Mg5Ag4Zn (space group P4/mmm, no. 123), V_Zn× defect, 40-atom supercell by LDA → density of states within about 0.4 eV of the Fermi level 0.279 states/eV per atom
La5Pd5Zn2 (space group C2/m, no. 12) by HSE06 → density of states within about 0.4 eV of the Fermi level 0.519 states/eV per atom
Hf2Zr3C2N3 (space group R3m, no. 160), P_C defect (next to 3 Hf and 3 Zr), 1/8 substitution by mBEEF → density of states within about 0.4 eV of the Fermi level 0.243 states/eV per atom
InAl2N2As (space group Cm), C substituting for N (site 1 of 4), 1 in 12 by r²SCAN → density of states within about 0.4 eV of the Fermi level 0.060 states/eV per atom
D019 MoIr3, Fe_Ir defect, 1/18 substitution by rev-vdW-DF2 → density of states within about 0.4 eV of the Fermi level 0.640 states/eV per atom, spin polarisation near the Fermi level 2.94 %, net spin moment of the cell 0.681 μB, largest spin moment on one atom 1.055 μB
MoCu (space group P4/mmm, no. 123), W_Mo defect, 1/16 substitution by rev-vdW-DF2 → density of states within about 0.4 eV of the Fermi level 0.673 states/eV per atom
Cu3ZnAl2 (space group Imma, no. 74), Al_Zn× defect, 24-atom supercell by HSE03 → density of states within about 0.4 eV of the Fermi level 0.166 states/eV per atom
ScZn2Ga (space group P4/mmm, no. 123), Sc_Zn× defect, 32-atom supercell by LDA → density of states within about 0.4 eV of the Fermi level 0.575 states/eV per atom
La3Sb2S (space group P-3m1), neutral Sb interstitial, 24-atom cell by PBEsol (remark: doubtful: the average over energy may be far from the value at the Fermi level itself, and can even change the other way) → density of states within about 0.4 eV of the Fermi level 0.381 states/eV per atom
NbRh2Pt (space group P4/mmm, no. 123), vanadium replacing Nb, 1/8 substitution by r²SCAN → density of states within about 0.4 eV of the Fermi level 0.623 states/eV per atom
Rb2OsF6 (space group P-3m1, no. 164) by MS-B86bl → density of states within about 0.4 eV of the Fermi level 0.388 states/eV per atom, spin polarisation near the Fermi level -99.86 %, largest spin moment on one atom 1.601 μB
NaCl-type UAs, V_As× defect, 32-atom supercell by PBEsol → density of states within about 0.4 eV of the Fermi level 2.929 states/eV per atom, spin polarisation near the Fermi level 69.74 %, net spin moment of the cell 37.35 μB, largest spin moment on one atom 2.051 μB
Ti5AuIn4 (space group P4/mmm, no. 123) by r²SCAN → density of states within about 0.4 eV of the Fermi level 0.834 states/eV per atom
Ru2Co2PtAl5 (space group P4mm, no. 99), V_Al× defect (site 2 of 5), 40-atom supercell by BEEF-vdW → density of states within about 0.4 eV of the Fermi level 0.573 states/eV per atom, largest spin moment on one atom 0.000 μB
Ag3Al5 (space group P3m1), Zn substituting for Al (site 6 of 10), 3.33% Zn by r²SCAN+D3(BJ)-ATM (remark: doubtful: differences from other cells or methods may come from unequal k-meshes, smearings or other settings) → density of states within about 0.4 eV of the Fermi level 0.333 states/eV per atom
AgAl7 (space group P4/mmm, no. 123), V_Al× defect (site 1 of 4), 32-atom supercell by LDA → density of states within about 0.4 eV of the Fermi level 0.378 states/eV per atom
6H-BaFeO3 (space group P63/mmc) by r²SCAN+rVV10 → density of states within about 0.4 eV of the Fermi level 0.232 states/eV per atom, spin polarisation near the Fermi level -90.76 %, largest spin moment on one atom 3.768 μB
MgLaYAl (space group F-43m) by mBEEF → density of states within about 0.4 eV of the Fermi level 0.582 states/eV per atom
MgHfNi (space group P-62m, no. 189) by MVS → density of states within about 0.4 eV of the Fermi level 0.727 states/eV per atom
CoPtPdCu (space group P4mm), Fe substituting for Co, 1 in 8 by SOGGA11 → density of states within about 0.4 eV of the Fermi level 0.930 states/eV per atom, spin polarisation near the Fermi level -46.18 %, net spin moment of the cell 20.92 μB, largest spin moment on one atom 3.031 μB
La2Pt3GaSi4 (space group C222, no. 21), Lu_La defect, 1/6 substitution by HISS → density of states within about 0.4 eV of the Fermi level 0.249 states/eV per atom
MoRh3Al2 (space group P4/mmm) by HSE06 → density of states within about 0.4 eV of the Fermi level 0.242 states/eV per atom
TiNbSi2As2 (space group P4mm, no. 99), vanadium replacing Ti, 1/4 substitution by PBEsol → density of states within about 0.4 eV of the Fermi level 0.293 states/eV per atom
SrAu10Al2 (space group P-1, no. 2), Pt_Au defect (next to 2 Al, 7 Au and 1 Sr), 1/20 substitution by PBEsol → density of states within about 0.4 eV of the Fermi level 0.270 states/eV per atom